| compound | case | theory | remark | energy of the transition state relative to the neutral passivated site alone and a hole at the valence edge of 4H-SiC [eV] | energy of the final state relative to the neutral passivated site alone and a hole at the valence edge of 4H-SiC [eV] |
|---|---|---|---|---|---|
| Si3≡C• dangling bond near the Al2O3/4H-SiC(0001) interface | 0.9 Å into the 4H-SiC from interface 2, the C face, (000-1), of 4H-SiC against Al2O3, total charge +1, reaction: C-H → bare C + H in a nearby bond | HISS | one path at one site in one model; the bonds that change differ from those named; the same calculation in HSE06 missed its lab check | 2.86 | -0.16 |